Computed values

- HfSiO4 (I41/amd), F on O's site next to a vacancy of O, charge -2, spin 1/2, about Cs symmetry, nucleus: Hf with 6 O at 2.09 to 2.33 Å and 1 F at 2.23 Å, 3.4 Å from the atom with the most spin: DD-PBE0 on HSE06 geometries (remark: hardly checked against measurements for such a metal; the orbital term is left out, and may be large; the isotropic part lacks core polarization) isotropic ¹⁷⁷Hf hyperfine coupling a -15.4 MHz, axial ¹⁷⁷Hf hyperfine coupling b (A∥ = a + 2b) -0.56 MHz
- InAs(110) clean surface, neutral P atom on As's site, 1.57 nm² cell: HSE06-D3(BJ)//r²SCAN+rVV10 (remark: r2SCAN+rVV10 missed its lab check) segregation energy from the sixth atomic layer to the top atomic layer (negative if favourable) 0.16 eV, segregation energy from the sixth atomic layer to the second atomic layer (negative if favourable) -0.01 eV, segregation energy from the sixth atomic layer to the third atomic layer (negative if favourable) 0.03 eV, segregation energy from the sixth atomic layer to the fourth atomic layer (negative if favourable) 0.00 eV
- O-vacancy defect near the interface of an amorphous La2O3 film on amorphous HfO2, 5.4 Å into the amorphous HfO2 from interface 1, at a site bonded to 3 Hf: DFT-HSE06 (remark: one site in one model; not converged with the cell's size; a lower structure may be missing; this method missed its lab check) effective correlation energy U (charge +1) -0.58 eV
- amorphous indium-gallium oxide (1:5 In:Ga), Ga atom (bonded to 4 O at 1.81 to 1.89 Å) (the lower in coupling of 2 such), defect-free, quenched sample 3: DFT-r2SCAN (remark: such values missed their lab check; a learned potential made the glass; the sign means little, as η is near 1) quadrupole coupling C_Q of ⁷¹Ga -18.0 MHz, field-gradient asymmetry η 0.93
- parallel bilayer of Sb2Te3 sliding from AbCaB CaBcA to AbCaB AbCaB stacking, sites lettered from the bottom, anions in capitals: rev-vdW-DF2 (remark: not checked against measurements) lattice constant (fixed at the lone layer's) 4.275 Å
- gaseous Hf(OMe)4(py)⁺, doublet, cation of: tetramethoxo(pyridine)hafnium: ωB97X-D3(BJ) Hirshfeld charge on the Hf atom 0.82 e, least positive Hirshfeld charge on one methoxo ligand -0.17 e, most positive Hirshfeld charge on one methoxo ligand 0.27 e, Hirshfeld charge on the pyridine ligand 0.40 e, Hirshfeld spin population on the Hf atom 0.01, lowest Hirshfeld spin population on one methoxo ligand 0.00
- magnesium diffusing along a symmetric Σ3 (112)[1-10] tilt boundary in FCC copper: DFT-r2SCAN (remark: this method missed its lab check) activation energy including any defect formation (along [1-10]) 1.14 eV, activation energy including any defect formation (along [11-1]) 1.64 eV, activation energy in the easiest direction minus the bulk's -0.65 eV, activation energy in the easiest direction minus the bulk's, plus the segregation energy -0.98 eV
- WN(0001)/w-Al0.86B0.14N(0001)/WN(0001) junction in short circuit with N termination of both electrodes, 8 cation planes thick, ordered alloy with zigzag chains of the rarer cation, NiAs-type WN strained to fit the film, abrupt single-domain model: LDA on r²SCAN+rVV10 geometries (remark: the same calculation in HSE06 missed its lab check; the electrode is strained by up to 5.5%; an electrode reconstructed) electron barrier (interface that the polarization points away from) 3.77 eV, electron barrier (interface that the polarization points toward) 4.21 eV, hole barrier (interface that the polarization points away from) 0.80 eV, hole barrier (interface that the polarization points toward) 0.35 eV
- tetragonal (P42/nmc) phase of ZrO2 doped with Tb on 12.5% of cation sites, with 3.12% of the O sites vacant for charge compensation, stress-free, one quasi-random Zr28Tb4O62 cell: DFT (LDA) (remark: not checked against measurements) mean optical permittivity 5.43
- zinc-blende GaAs, vacancy–silicon defect pair (V_Ga–Si_Ga), charge 0, spin 1, about C1 symmetry, nucleus: As with 3 Ga at 2.45 to 2.46 Å, with the most spin: PBEsol on HSE06 geometries (remark: the ground state is unsure) quadrupole coupling eQVzz/h of ⁷⁵As 34.2 MHz, net spin on the atom (in its Voronoi cell) 0.362 electrons
- am-Ga2O3, O atom (neighbours Ga at 1.83 Å (which has 5 O), Ga at 1.83 Å (4 O), Ga at 1.93 Å (4 O); 2.93 Å from the defect) at an O vacancy holding one H (charge 0; as H on metal; the missing O was bonded to 3 Ga; nearest metals Ga at 1.6 Å, Ga at 1.8 Å, Ga at 2.3 Å, Ga at 3.3 Å and Ga at 3.7 Å): HSE06 on r²SCAN geometries (remark: not checked against measurements; a learned potential made the glass; this form is never the stable one in HSE06) isotropic ¹⁷O hyperfine coupling -102 MHz, principal ¹⁷O hyperfine value (smallest in size) -93.0 MHz, principal ¹⁷O hyperfine value (middle in size) -94.0 MHz, principal ¹⁷O hyperfine value (largest in size) -118 MHz
- Sn(NMe2)4 adsorbed on hydroxylated bixbyite In2O3(111), with 3.4 bridging OH per nm², coverage 0.56 per nm², intact: RPBE-D3//r²SCAN+rVV10 (remark: not checked against measurements; a bond of the surface opens) adsorption energy (negative if bound) -1.50 eV
- substitutional chlorine impurity (Cl_O) in an amorphous oxide of In and Ga in the atomic ratio 3:1, charge +1, as a chloride ion, with Cl bonded to Ga at 2.46 Å, In at 2.51 Å, Ga at 2.59 Å, In at 2.70 Å: DFT-r2SCAN (remark: a learned potential made the glass) highest harmonic wavenumber of the defect's atoms, with the host held 288 cm-1, Bader charge of that Cl -0.65 e
- P vacancy decorated with F near the interface of a pseudomorphic In0.5Ga0.5As layer on InP(001), 2.3 Å into the InP from interface 1: TASK (remark: one site in one model; one charge is only metastable; includes a wider rearrangement of the stack; its depth differs with its charge; the same calculation in HSE06 missed its lab check) transition level above valence band of In0.5Ga0.5As (0/-1) 1.28 eV, transition level above valence band of In0.5Ga0.5As (0/-2) 1.20 eV, transition level above valence band of In0.5Ga0.5As (-1/-2) 1.11 eV
- Si3N4 (amorphous, with F and NH, rearranged), one impact of a neutral 25 eV Br atom, incident along the normal, on a line that passes 1.77 Å from H 0.7 Å above the top and 1.30 Å from N at the top, slab at 0 K: PBEsol on r²SCAN geometries (remark: not checked against measurements; a longer run might end differently; one trajectory, not a mean; a learned potential made the glass) lasting energy change (of the relaxed slab holding the Br and whatever left it, at rest, over the untouched slab and the free projectile) -0.79 eV
- ordered Mg0.125Zn0.875Se (F-43m), substitutional manganese on the magnesium site, an ordered alloy: DFT-r2SCAN Bader charge of the Mn atom (defect charge 0) 1.13 e